Simulation summary

We ran r²SCAN on an O atom (bonded to 2 In and 1 Ga; 2.99 Å from the defect) at an O vacancy holding one H (charge +1; as H on metal; the missing O was bonded to 2 In and 1 Ga; nearest metals Ga at 1.9 Å, In at 2.1 Å, In at 2.5 Å, Ga at 3.5 Å and In at 3.5 Å) in amorphous InGaZnO4 generated with a cooling rate of 270 K/ps (remark: such values missed their lab check; a learned potential made the glass) and found that its ¹⁷O quadrupole coupling C_Q (eQV_zz/h) is 6.10 MHz and its asymmetry parameter of the nuclear quadrupole interaction is 0.73.